- ZrCuSn in P6_3/mmc, #194: PBEsol bulk modulus 125 GPa